DFT (PBEsol) run on wurtzite Al0.67Sc0.33N alloyed with Be at 2.08% of the metal sites and O at 2.08% of the non-metal sites, stress-free, one quasi-random Al31Sc16BeN47O cell, single domain (remark: the same calculation in r2SCAN+rVV10 missed its lab check) finished: piezoelectric strain coefficient d33 = 30.3 pm/V, piezoelectric strain coefficient d31 = -10.6 pm/V, piezoelectric strain coefficient d15 = -2.4 pm/V, d33,f with in-plane substrate clamping, along c = 15.33 pm/V
transition-state theory on r²SCAN+rVV10 run on bare Ru(0001), tetrakis(dimethylamido)hafnium adsorbed on a full inhibitor layer of butanethiol (bound by BuSH → C4H9S* + ½ H2; 5.7 per nm²), less one molecule per cell,, 1.57 nm² cell, gas at 10 Pa (remark: not checked against measurements; with estimated vibrations) finished: log10 θ_eq of the intact molecule at 250 °C, neglecting reactions = -9.7
PBE0-D3(BJ)//ωB97X-D3(BJ) run on gas-phase dissociative ionization e⁻ + SnCl2(OEt) → SnCl2 + OEt⁺ (rearranged) + 2 e⁻ (remark: not checked against measurements) finished: thermodynamic threshold (T = 0 K) = 7.64 eV
ωB97M-V/SMD//B3LYP-D4 run on the intermediate in the aqueous cleavage of the Ge-H bond of GeH(GeH3)F-H (a cluster model of germanium) by HF, 3 further explicit waters, etchant at 1 mol/L, associative path; at this point: adduct finished: Ge-H Wiberg bond order (bond to the leaving group) = 0.94, IAO atomic charge at the Ge centre = 0.76 e, charge of the departing H atom in the intrinsic atomic orbital basis = -0.11 e
ωB97M-V/C-PCM//B3LYP-D4 run on the aqueous cleavage of the Ge-Si bond of Ge(SiH3)2F-SiH3 (a cluster model of SiGe) by HF2⁻, 3 further explicit waters, etchant at 1 mol/L, direct path with no adduct (remark: this method missed its lab check) finished: ΔG of the reactant complex vs. separated reactants (25 °C) = 16.1 kJ/mol, Gibbs energy of the transition state relative to the separated reactants (Ge-F forms, Si-F forms, Ge-Si breaks and H transfer, 25 °C) = 153.8 kJ/mol, relative Gibbs energy of the post-reaction complex (25 °C, separated reactants as zero) = -8.0 kJ/mol
ωB97X-D3(BJ) run on gaseous W(CH3N(CH3)NH)F5 finished: electric dipole moment = 7.93 D
harmonic transition-state theory on optB88-vdW//rev-vdW-DF2 run on the reaction Ta((CH3)3CN)(N(CH3)2)3* + H* → Ta((CH3)3CN)(N(CH3)2)2* + HN(CH3)2* on Si-terminated TaSi2(10-12) (remark: the same calculation in rev-vdW-DF2 missed its lab check on barriers; the saddle is only one stage's, and another may be higher; DFT didn't follow the whole path) finished: log10 of the forward rate coefficient in s⁻¹ per surface site at 200 °C, for unit coverages of the reactants = 0.9, log10 of the forward rate coefficient in s⁻¹ per surface site at 300 °C, for unit coverages of the reactants = 3.2, log10 of the forward rate coefficient in s⁻¹ per surface site at 400 °C, for unit coverages of the reactants = 4.7, 300 °C reverse rate constant per site at unit coverages, log10(k/s⁻¹) = -4.9
PBEsol on r²SCAN+rVV10 geometries run on perovskite SrHfO3 with 1 N for O and 1 F for O in 8 formula units, lowest arrangement found, stress-free, space group P1, pseudocubic axes a ≤ b ≤ c (remark: not checked against measurements) finished: mean Born effective charge Z*_aa of O = -2.79 e, mean Born charge of oxygen in the b direction = -2.81 e, mean oxygen Born dynamical charge along c = -2.58 e, mean Born effective charge Z*_aa of N = -1.95 e, mean Born charge of nitrogen in the b direction = -1.97 e, mean nitrogen Born dynamical charge along c = -5.00 e
r²SCAN + T-matrix and Boltzmann transport run on ZnInGaO4 (indium gallium zinc oxide) in R3m, Al replacing In (Al_In), ordered model, neutral, 1e20 defects/cm³, 300 K, relaxation-time approximation (remark: this method missed its lab check; the real, disordered material conducts heat much less well) finished: phonon frequency at 50% cumulative lattice thermal conductivity = 1.7 THz, phonon mean free path (MFP) at which cumulative κ reaches 50% of the total = 210 nm
HSE06 on r²SCAN+rVV10 geometries run on columnar-ordered B-substituted wurtzite AlN (B on 8.33% of cation sites, filled columns parallel to the c axis), stress-free, Al44B4N48 cell, lowest unconstrained path found for polarization reversal in 48 formula units (remark: not checked against measurements) finished: activation barrier for ferroelectric switching = 84.3 meV per formula unit
HISS run on dangling bond on a Si atom bound to one other Si and two O atoms in the vicinity of the SiO2 interface on (110) Si0.75Ge0.25 pseudomorphic to Si, 1.4 Å into the amorphous SiO2 from interface 1, total charge 0, reaction: Si• + NH3 → Si-NH2 + H (remark: one path at one site in one model; the released atom ends up bonded, not free; an end point may not be fully relaxed; not checked against measurements) finished: energy of the reaction-path starting point relative to the neutral dangling bond and NH3 at infinite separation = 0.38 eV
DFT (PBEsol) run on Ta (tantalum) in Im-3m, random distribution of interstitial oxygen, 6.0 per 100 lattice sites finished: density of states at the Fermi level = 1.0 states/(eV atom)
HISS + one-dimensional multiphonon theory with HSE06 coupling run on beta-silicon nitride, N-site vacancy (V_N), on the N site with 3 Si neighbours at a mean 1.74 Å, net spin 1 μB at charge 0 and 0 μB at charge -1, in a metastable form at charge 0 (remark: other routes probably dominate; such values missed their lab check badly, and real capture can be far faster) finished: direct nonradiative multiphonon hole capture cross section at T = 300 K, initial charge state -1 = 3.9e-23 cm²
r²SCAN+rVV10 run on SiMe3Cl adsorbed on hydroxylated rutile SnO2(110), with 4.7 terminal OH and 4.7 bridging OH per nm², coverage 0.78 per nm², intact finished: Bader net charge on the adsorbed molecule or its fragments = 0.01 e, adsorption-induced change in vacuum level, ΔE_vac = -0.15 eV
HSE06 on r²SCAN+rVV10 geometries run on a bilayer of α-In2Se3 (fourfold side up) on α-In2Se3 (fourfold side down) in AbBcA BaCcB stacking, sites lettered from the bottom, anions in capitals, in an applied vertical field D/ε0, positive upward, atoms held fixed (remark: not checked against measurements) finished: theoretical bandgap (applied E-field = -2 V/nm) = 1.222 eV, theoretical bandgap (applied E-field = 0 V/nm) = 1.369 eV, theoretical bandgap (applied E-field = 2 V/nm) = 1.236 eV
r²SCAN+rVV10 run on wurtzite AlN with Ca on 16.7% of the cation sites and Si on 16.7% of the cation sites, stress-free, one quasi-random Al32Ca8Si8N48 cell (remark: this method missed its lab check) finished: high-frequency dielectric constant perpendicular to the c axis = 4.49, ε_zz^∞ (z ∥ c) = 4.61
HSE06+rVV10 on r²SCAN+rVV10 geometries run on one Rh atom on a free-standing pristine MoTe2 monolayer with the trigonal prismatic 1H structure (remark: the same calculation in r2SCAN+rVV10 missed its lab check) finished: adsorption energy at the most stable site, relative to the isolated atom (positive = bound) = 4.14 eV, ΔE_TS for atom permeation, referenced to the gas-phase atom = -1.82 eV
HSE06 on r²SCAN geometries run on amorphous multicomponent oxide with In, Ga and Zn cations in a mole ratio of 2:1:1, O atom (bonded to 2 In and 1 Ga; 2.36 Å from the defect) at interstitial H (charge +1; as a hydroxyl; nearest metals Zn at 2.4 Å, Ga at 2.5 Å, In at 2.7 Å, Zn at 2.8 Å and Ga at 3.1 Å) (remark: such values missed their lab check; a learned potential made the glass) finished: ¹⁷O QCC (C_Q) = 5.62 MHz
ωB97X-D3(BJ) run on gaseous H2NCH2CH2NH2, name: ethylenediamine finished: zero point energy (ZPE) = 3.045 eV
r2SCAN meta-GGA run on rock-salt magnesium oxide, Zn replacing Mg (Zn_Mg), in its lowest form at each charge (remark: not checked against measurements) finished: isotropic elastic dipole in charge state 0 (positive for lattice expansion) = 0.9 eV
HSE06 ΔSCF run on (100)-oriented orthorhombic HfO2 on amorphous Al2O3, mean line of the regular Hf atoms inside the orthorhombic HfO2 in a stack (remark: one small model of the interface) finished: difference of the Hf 4f binding energy from that of gaseous HfF4 (the solid's counted from the valence band maximum of orthorhombic HfO2, and the gas's from the vacuum level) = -11.66 eV
LAK + Boltzmann transport with a constant mean free path run on anti-CdI2-type tantalum hemicarbide, r2SCAN structure (remark: not checked against measurements) finished: orbital magnetoresistance with the field perpendicular to the current (three-axis average, field × mean free path = 100 T nm) = 1.6 %, orbital magnetoresistance with the field perpendicular to the current (three-axis average, field × mean free path = 1000 T nm) = 69 %, longitudinal Lorentz-force magnetoresistance Δρ/ρ_0 (three-axis mean, B × mean free path = 100 T nm) = 1.1 %, longitudinal Lorentz-force magnetoresistance Δρ/ρ_0 (three-axis mean, B × mean free path = 1000 T nm) = 38 %
r²SCAN+rVV10 run on α-cristobalite SiO2(101) with 4.9 single silanols per nm², band of the skeletal bend at Hf bonded to three Cl and two O (mixed with the torsion of OH bonded to Si; Hf-O stretch of OH bonded to two Hf; one mode per cell) at the reacting site after the step Hf-O-H* + HfCl4 → Hf-O-HfCl3* + HCl (earlier: HfCl4 binds at O-H and loses Cl as HCl, then H2O replaces the grafted group's Cl with OH, releasing HCl (three times)), 1.6 nm² cell (remark: such values missed their lab check in r2SCAN+rVV10; the product may have lower forms) finished: harmonic normal-mode frequency = 526 cm-1
a mean-field microkinetic model on RPBE//rev-vdW-DF2 (worse than guessing on published processes) run on TiBr4/SiH4/H2 thermal ALD process for TiSi2 on Si-terminated C54 TiSi2(111), doses: 10 Pa for 2 s then 100 Pa for 10 s then 100 Pa for 10 s, with 5 s purges (remark: this model missed its lab check; some by-products' volatility is assumed; saturation is unsure, as dense layers rebuild the surface; no growth of TiSi2; that may be false, as this functional puts deposition too far uphill) finished: net growth per cycle (GPC) of Si at 400 °C = 0.00 atoms/nm², net growth per cycle (GPC) of Ti at 400 °C = 0.00 atoms/nm²